DFT results

When calcite-type SrCO3 is calculated with r2SCAN+U ΔSCF, scaled to measurement (remark: in a strongly distorted host), the predicted lowest Ce³⁺ 4f → 5d excitation energy is 4.10 eV.

As measured, AlAs (F-43m) has a smallest direct gap of 3.0 eV (approximate) and a density of 3.7 g/cm³. We ran hybrid DFT (HSE06) on zinc blende AlAs and found that its calculated smallest direct band-gap energy Eg,dir is 2.85 eV, its mass density is 3.69 g/cm^3 and its energy relative to competing phases is -615 meV per atom.

We ran DFT (r2SCAN) on Hf4AlP (space group I422) and found that its elongation of the Wulff shape is 1, its Wulff shape flatness is 1.034, its mean surface energy of the equilibrium morphology is 2.13 J/m2, its energy of formation for a particle 5 nanometres in size is -0.443 eV atom⁻¹ and its Wulff shape sphericity Ψ is 0.96.

When the (112) orthorhombic ScRhSi surface (space group Pnma) is calculated with r2SCAN+rVV10, the surface energy is 2.05 J/m2.